Computed values

Within HSEsol, a sheet of BN (space group P-6m2) (3 layers) is found to have an ionization energy of 6.61 eV. Within HSE06 hybrid DFT, substitutional iodine on the selenium site (ISe) (site 1 of 3) in a sheet of Sb2Se3 (x_I = 16.7%) (remark: doubtful) is found to have an ionization energy of 4.61 eV. Within PBE+D3(BJ), a 2D sheet of Bi2Te3 (space group R-3m) (3 monolayers) is found to have an ionization energy of 4.92 eV. As measured, Bi2Te3 (R-3m) has an ionisation energy of 5.3 eV (photoemission threshold). Within vdW-DF-C09, the (010) surface of TaNbO5 (space group Cm) (5.8 Å film) is found to have an ionization energy of 6.03 eV. Within DFT-LDA, a (001)-oriented surface of WAg4O4 (space group I4/mmm) (7.3 Å slab) is found to have an ionization energy of 5.48 eV. Within HSE06 hybrid DFT, a 2D sheet of CuCl (space group P4_2/ncm) (3 monolayers) is found to have an ionization energy of 6.80 eV. Within DFT-LDA, a (010)-oriented surface of Ga3In3Sb2As4 (space group Cm) (19.2 Å slab) is found to have an ionization energy of 4.65 eV. Within DFT (PBE), a (100)-oriented surface of SnSi2Ge3 (space group I-4m2) (hydrogen-terminated film, 6.1 Å thick) is found to have an ionization energy of 4.52 eV.